Computed values

Formula & Space group & Case & Functional & Remark & Result \\
\hline
rhombohedral lithium magnesium phosphide (Li$_4$MgP$_2$) & R$\bar{3}$m, No. 166 & - & DFT (PBEsol) & - & hole eff. mass (directional harmonic avg.) 0.784 m_e \\
Cs3SbF6 & R3 & on the lattice of Rb3SbF6 & MS-PBEl & doubtful & hole eff. mass (directional harmonic avg.) 4.510 m_e \\
monoclinic C$_8$H$_{20}$Cl$_4$Se$_2$Sn & P2$_1$/c, No. 14 & at 0.5 GPa & SG4 & - & hole eff. mass (directional harmonic avg.) 2.820 m_e \\
LiCd2InTe4 & I-42m & - & DFT (PBEsol) & doubtful & hole eff. mass (directional harmonic avg.) 0.251 m_e \\
CaPbTe2 & P4/mmm & - & TPSS & doubtful & hole eff. mass (directional harmonic avg.) 0.147 m_e \\
F & I4/m & at 8 GPa & vdW-DF-cx & - & hole eff. mass (directional harmonic avg.) 3.661 m_e \\
orthorhombic lanthanum scandium aluminum oxide (LaScAl$_2$O$_6$) & Imm2, No. 44 & -0.8% biaxial strain in the (001) plane & r2SCAN meta-GGA & - & hole eff. mass (directional harmonic avg.) 1.088 m_e; E$_{strain}$ 1.844 meV atom⁻¹; avg. in-plane stress (+ = tension) -3.322 GPa \\
BiNO2F6 & Cmmm & - & HLE17 & doubtful & hole eff. mass (directional harmonic avg.) 5.930 m_e \\
C8H10P2 & P21/c & at 1 GPa & r2SCAN+D3(BJ) & doubtful & hole eff. mass (directional harmonic avg.) 2.946 m_e \\
orthorhombic BAlN$_2$ & Pca2$_1$, No. 29 & - & DFT-LDA & - & hole eff. mass (directional harmonic avg.) 0.668 m_e \\
trigonal lead cadmium sulfide (PbCd$_2$S$_3$) & P3m1, No. 156 & - & r2SCAN meta-GGA & doubtful & hole eff. mass (directional harmonic avg.) 1.519 m_e \\
rhombohedral Pb$_3$CdS$_2$Se$_2$ & R3m, No. 160 & - & r2SCAN+rVV10 & - & hole eff. mass (directional harmonic avg.) 0.308 m_e \\
Ga7N2P5 & I-4m2 & - & LAK & - & hole eff. mass (directional harmonic avg.) 0.265 m_e \\
triclinic magnesium cadmium mercury sulfide (Mg$_4$CdHgS$_6$) & P1, No. 1 & - & r2SCAN meta-GGA & doubtful & hole eff. mass (directional harmonic avg.) 0.639 m_e \\
tetragonal zinc tin oxide (ZnSnO$_3$) & I4/mcm, No. 140 & - & r2SCAN meta-GGA & doubtful & hole eff. mass (directional harmonic avg.) 1.909 m_e \\
indium selenide (InSe) & - & two-dimensional (2D) nanosheet, +1.6% uniaxial strain along a shortest lattice vector & GLLB-SC & doubtful & hole eff. mass (directional harmonic avg.) 4.362 m_e \\
C6H8N10O10 & P-1 & +1% biaxial strain in the (001) plane, other dimensions held & r2SCAN+D3(BJ) & doubtful & hole eff. mass (directional harmonic avg.) 2.721 m_e \\
tetragonal SnTiO$_3$ & P4mm, No. 99 & - & r2SCAN meta-GGA & - & hole eff. mass (directional harmonic avg.) 0.483 m_e \\
rhombohedral ordered Ba$_{0.5}$Sr$_{0.5}$TlI$_3$ & R3, No. 146 & - & SCAN & - & hole eff. mass (directional harmonic avg.) 0.966 m_e; median of the energy distribution of optical transitions 6.142 eV \\
tetragonal CHN & I4mm & at 3 GPa & r2SCAN+D3(BJ) & doubtful & hole eff. mass (directional harmonic avg.) 1.977 m_e \\
monoclinic sodium yttrium bismuth telluride (Na$_2$YBiTe$_4$) & P2/m, No. 10 & - & DFT-LDA & doubtful & hole eff. mass (directional harmonic avg.) 0.351 m_e \\
scheelite-type YVO$_4$ & I4$_1$/a, No. 88 & -4.5% uniaxial strain along [001], other dimensions held & HSE06 hybrid DFT & doubtful & hole eff. mass (directional harmonic avg.) 2.192 m_e \\
monoclinic C$_6$H$_{16}$I$_2$N$_2$Pd & C2/c, No. 15 & - & r2SCAN meta-GGA & doubtful & hole eff. mass (directional harmonic avg.) 2.444 m_e \\
triclinic C$_8$H$_{14}$O$_4$ & P1, No. 1 & -1% biaxial strain in the (010) plane & rVV10 & doubtful: the cell may not be fully relaxed & hole eff. mass (directional harmonic avg.) 4.445 m_e \\
rutile SnO$_2$ & - & +3% biaxial strain in the (100) plane & r2SCAN meta-GGA & - & hole eff. mass (directional harmonic avg.) 1.678 m_e; E$_{strain}$ 18.90 meV atom⁻¹; avg. in-plane stress (+ = tension) 8.240 GPa \\
trigonal Cs$_3$ClBr$_2$ & P$\bar{3}$m1, No. 164 & - & DFT (PBEsol) & doubtful & hole eff. mass (directional harmonic avg.) 1.906 m_e \\
monoclinic MoSeTe & Cm, No. 8 & -1.5% biaxial strain in the (100) plane & r2SCAN meta-GGA & - & hole eff. mass (directional harmonic avg.) 0.991 m_e \\
trigonal HfSn$_3$S$_6$Se$_2$ & P3m1, No. 156 & - & DFT-LDA & - & hole eff. mass (directional harmonic avg.) 0.498 m_e \\
rhombohedral sodium bismuth titanium oxide (NaBiTi$_2$O$_6$) & R3, No. 146 & +2.4% biaxial strain in the (0001) plane & r2SCAN meta-GGA & doubtful & hole eff. mass (directional harmonic avg.) 8.843 m_e \\
AuAsS4 & C2/c & - & DFT (PBEsol) & - & hole eff. mass (directional harmonic avg.) 1.272 m_e \\
post-aragonite CaCO$_3$ & Pmmn, No. 59 & at 2 GPa & AM05 & doubtful & hole eff. mass (directional harmonic avg.) 1.377 m_e \\
Ga2AlAs3 & Cm & - & DFT (PBEsol) & - & hole eff. mass (directional harmonic avg.) 0.139 m_e; E − E(Cmc21 order, 33% unlike pairs) 0.586 meV atom⁻¹ \\